First-principles data

| Compound | System | Functional | Remark | ΔH$_{f}$ (E$_{F}$ = E$_{VBM}$ + E$_{g}$/2) [eV] | Equilibrium charge state for a mid-gap Fermi level [e] |
|---|---|---|---|---|---|
| rutile TiO$_{2}$ | Pt$_\text{Ti}$, atoms exchanged with reservoirs of the pure elements | rev-vdW-DF2 with HSE06 band edges | not checked against measurements | 7.88 | 0.00 |